First-principles data

CaCu5-type YCo5 by PBEsol → magnetic moment per atom 1.14 Bohr magnetons per atom [experiment: saturation moment per atom = 1.37 μB (CaCu5 type, 1.4 K)]
Mn3FePt2 (space group P4/mmm), on the lattice of Mn3FeNi2 by PBEsol → magnetic moment per atom 1.29 Bohr magnetons per atom